Computed values

At the r²SCAN level, Al incorporated on the Zn sublattice (AlZn) in cubic ZnSe (charge +1, Td symmetry) shows an average distance between the defect Al and its 4 neighbouring Se atoms in a supercell of 64 lattice sites sampled at a single k-point of 2.412 angstrom and a total spin moment m_spin of 0 Bohr magnetons.